Simulation summary

Cu₆Pt₂Pd (space group R3̄m, #166) was studied in r2SCAN, where its Pt-site V_zz equals -12.5 ×10²¹ V/m² and its EFG asymmetry parameter η at the Pt site equals 0.00.

Ir₂RhZr₄ (space group R3̄m, #166) was studied in r2SCAN, where its Ir-site V_zz equals 2.72 ×10²¹ V/m², its EFG asymmetry parameter η at the Ir site equals 0.00, its magnitude of C_Q(Ir) equals 53.6 MHz and its highest Ir NQR frequency equals 26.8 MHz.

NaAuI6 (space group P-1) was studied in r²SCAN+rVV10, where its Au-site V_zz equals 10.1 ×10²¹ V/m² and its EFG asymmetry parameter η at the Au site equals 0.36.

Mg5Pd4Pt (space group P4/mmm) was studied in r2SCAN, where its Pt-site V_zz equals -3.65 ×10²¹ V/m² and its EFG asymmetry parameter η at the Pt site equals 0.00.